DFT results

compound, system, method, remark, result
amorphous In-Ga oxide (In:Ga = 1:2), "In atom (with a share of the trapped electrons; neighbours O at 2.05, 2.16, 2.40 and 2.50 Å; nearest metal In at 2.78 Å; 4.28 Å from the defect) at interstitial H (charge -1; as a hydroxyl; nearest metals Ga at 2.4 Å, Ga at 2.6 Å, In at 2.6 Å, Ga at 2.7 Å and In at 3.0 Å)", r2SCAN, "not checked against measurements; a learned potential made the glass; metals trap two of the electrons, and in HSE06 such forms are almost never as stable as charge +1; without the cell's charged background, about 0.2 eV higher per unit of positive charge; with the core hole its sign may differ", initial-state ΔBE(In 1s) vs. the In mean in the defect-free film -0.06 eV; change in the atom's initial-state In 1s binding energy on introducing the defect -0.46 eV
bare rutile GeO2(110), "ordered monolayer of the carboxylic acid C7H6O2 (R-COOH → RCOO* + H*, R = phenyl, H* on a surface anion)", BEEF-vdW on rev-vdW-DF2 geometries, this kind of calculation missed its lab check; sensitive to the slab's thickness, "surface coverage that minimizes the energy per molecule (out of 2.8, 3.74 and 4.2) 2.80 molecules/nm²"